Calculated properties

compound; case; theory; remark; d_avg of the bonds involved in the stretching mode [Å]
amorphous SiO2 slab bearing 4.1 OH per square nanometer of surface; band of the O-H stretch of OH bonded to Si (2 modes per cell) at the reacting site before the step O-H* + SiCl4 → O-SiCl3* + HCl, lateral cell size 1.5 nm²; DFT (PBEsol); one small patch, and a learned potential made the glass; 0.970
H-saturated Si(100)-2×1 (two H per dimer, one on each Si); "band of the antisymmetric C-H stretch of CH3 bonded to N (the lower in wavenumber of 2 such; 5 modes per cell) at the reacting site after the step Si-H* + HfCp(NMe2)3 → Si-Hf(C5H5)(NMe2)2* + HNMe2, lateral cell size 1.2 nm²"; DFT (PBEsol); the product may have lower forms; 1.112